A Fe-on-Al substitution (Fe_Al) in cubic aluminum arsenide (charge -1, 4 unpaired electrons, no free-carrier scattering, 1e20 defects/cm³, 300 K, relaxation-time approximation) was studied in r²SCAN + T-matrix and Boltzmann transport (remark: this method missed its lab check on dopants that give free carriers; the defect's scattering is probably a little low; leaves out scattering by the defect's spin or reorientation), where its phonon frequency at 50% cumulative lattice thermal conductivity equals 1.8 THz and its MFP at the 50% point of the phonon thermal conductivity accumulation function equals 300 nm. Within HSE06 hybrid DFT, a vacancy of B next to a vacancy of N in BN (F-43m) (charge -1, spin 1/2, about Cs symmetry, nucleus: B with 4 N at 1.52 to 1.59 Å, 1.52 Å from the atom with the most spin, mean of 2 alike) (remark: in a test radical the isotropic part was over 25% off the all-electron value) is found to have a ¹¹B isotropic HFCC of -17.6 MHz and a ¹¹B anisotropic hyperfine constant b (A∥ = a + 2b) of 2.97 MHz. Within r²SCAN+rVV10//rev-vdW-DF2, the reaction MoBr* + H* → Mo* + HBr* on Mo(110) (remark: the same calculation in rev-vdW-DF2 missed its lab check; only an estimate, as no saddle converged; the top lies below the separated reactants or products) is found to have an activation energy Ea (reference: reactants adsorbed separately) of 1.85 eV. A defect pair of a Zn-on-Ga antisite and a N-on-O substitution (Zn_Ga–N_O) in monoclinic IGZO (P2/m, monoclinic) (Ga and Zn ordered in rows, charge +3, spin 1/2, on the O site with 1 Ga and 3 In at a mean 2.15 Å, about C1 symmetry, nucleus: In with 5 O at 2.05 to 2.27 Å and 1 N at 2.28 Å, 2.28 Å from the atom with the most spin) was studied in DD-PBE0 on HSE06 geometries (remark: the isotropic part lacks core polarization), where its ¹¹⁵In isotropic hyperfine constant equals 56.1 MHz and its ¹¹⁵In anisotropic HF coupling A_aniso (A∥ = A_iso + 2A_aniso) equals 9.21 MHz. the gas-phase reaction InMe2(NHiPr) → InMe2(NH2) + propene was studied in CCSD(T)//PBE0-D3(BJ) (remark: not checked against measurements), where its single-step barrier height in enthalpy at 298 K equals 271.4 kJ mol⁻¹. Within DFT-LDA, wurtzite-type GaN with scandium substituted on 25% of the cation sites ((0001) film at -1% biaxial strain, one quasi-random Ga36Sc12N48 cell, uniform polarization reversal through the layered hexagonal structure) is found to have a ½ΔP on switching, c-axis component of 128.6 μC cm⁻². Within r²SCAN ΔSCF on r²SCAN+rVV10 geometries, a surface Ga atom (bonded to 3 O and F; 3.0 Å below the surface's top heavy atom; one of 4 alike) of fluorinated β-Ga2O3(010), with 2.9 terminal F and 8.7 bridging F per nm² (remark: its lab check passed, but had no case like this; the surface is metastable, as it has a lower form) is found to have a Ga 2p3/2 binding energy shift relative to the substrate peak of 0.35 eV, an initial-state component of the Ga 2p3/2 binding energy shift with respect to the substrate line of 0.22 eV and a Ga 2p3/2 core-level shift from the substrate line (final-state part only) of 0.13 eV. The reaction HfCl4 → HfCl3* + Cl* (opening one of the surface's Si-O bonds) on amorphous SiO2 with 4.1 Si-CH3 per nm² (1.45 nm² cell, gas at 10 Pa) was studied in transition-state theory on HSE06-D3(BJ)//r²SCAN+rVV10 (remark: r2SCAN+rVV10 missed its lab check on sticking probabilities; an unconfirmed saddle; may include the release of crowding strain; one patch of a glass that a learned potential made; the slab may have a lower form; with estimated vibrations), where its base-10 logarithm of the per-site net rate in s⁻¹ at 150 °C, assuming no competing reactions equals -11.7, its base-10 logarithm of the per-site net rate in s⁻¹ at 250 °C, assuming no competing reactions equals -9.4, its base-10 logarithm of the per-site net rate in s⁻¹ at 350 °C, assuming no competing reactions equals -7.8 and its base-10 logarithm of the per-site net rate in s⁻¹ at 450 °C, assuming no competing reactions equals -6.7.